Simulation summary

We ran PBE0-D3(BJ)//ωB97X-D3(BJ) on the gas-phase dissociation MgMe(OH) → Mg(OH) + CH3 (remark: not checked against measurements) and found that its bond dissociation energy at 0 K is 2.59 eV.